When the V_O-Y_Hf complex in tetragonal HfO4Si in I4_1/amd, No. 141 (charge -1, atom: O with 1 Si at 1.61 Å, 1 Hf at 2.18 Å and 1 Y at 2.24 Å, 2.2 Å from the defect) is calculated with r²SCAN ΔSCF (remark: such values missed their lab check), the O 1s core-level binding energy shift from the defect-free crystal is -0.66 eV, the initial-state contribution to the O 1s core-level shift relative to the perfect crystal is -0.71 eV and the final-state term of the O 1s CLS (referenced to the defect-free bulk) is 0.05 eV.
We ran harmonic transition-state theory on r²SCAN+rVV10//rev-vdW-DF2 on the reaction (CH3)2NNH2* → CH3N(CH2)NH2* + H* on Mo(110) precovered with 2.7 CH2CHCH2 per nm² (1.12 nm² cell) (remark: the same calculation in rev-vdW-DF2 missed its lab check on clean surfaces' barriers; any barrier to entering the layer is left out; may be too fast, as any rise to the separated fragments isn't counted) and found that its base-10 logarithm of the reaction probability per incident gas molecule at 300 °C, if not blocked by the layer is 0.0.